Simulation summary

Task: estimate the RPBE result for Hf diffusion along the Σ7 (21-30)[0001] symmetric tilt grain boundary in hcp Ru (remark: the same calculation in r2SCAN missed its lab check; may depend on the cell's width).
Answer: Hf_Ru–V_Ru pair migration barrier along [0001] 2.47 eV and migration activation energy E_m of interstitial(cy) Hf parallel to [0001] 3.15 eV